Crystal & Space group & Functional & Result & expt. \\
\hline
orthorhombic potassium silver oxide KAgO2 & Cmcm & r2SCAN+rVV10 & mean atomic volume 17.9 Å³/atom & - \\
orthorhombic BaSb2Xe5F22 & Fmmm & a symmetry test for polarity (on r2SCAN's structure) & intrinsic coercive field 0.0 MV/cm & - \\
rhombohedral Mg(OH)Cl & R3m & time-dependent LDA & energy of the dominant peak in the electron energy-loss spectrum from time-dependent DFT 20.5 eV & - \\
PbHfS3 & Pnma & r2SCAN+rVV10 & ρ_calc 6.81 g cm⁻³; energy above the convex hull of competing phases -17 meV/atom; cohesive energy Ec 5.17 eV per atom & density 6.84 g/cm³ (orthorhombic, X-ray density) \\